First-principles data

According to transition-state theory on r2SCAN+rVV10, the reaction O-H* + SiH3Me → O-SiH2Me* + H2 (first ligand exchange) on α-cristobalite SiO2(101) with 4.9 single silanols per nm² (1.63 nm² cell) (remark: this method missed its lab check on barriers) has a log10 reaction rate (s⁻¹ per free site, from the gas, 1 Torr, 100 °C) of -15.6, a log10 reaction rate (s⁻¹ per free site, from the gas, 1 Torr, 200 °C) of -12.0, a log10 reaction rate (s⁻¹ per free site, from the gas, 1 Torr, 300 °C) of -9.6, a log10 reaction rate (s⁻¹ per free site, from the gas, 1 Torr, 400 °C) of -7.9, a log10 of the first-order rate constant in s⁻¹ for barrier crossing from the adsorbed state at 100 °C of -9.4 and a log10 of the first-order rate constant in s⁻¹ for barrier crossing from the adsorbed state at 200 °C of -5.1.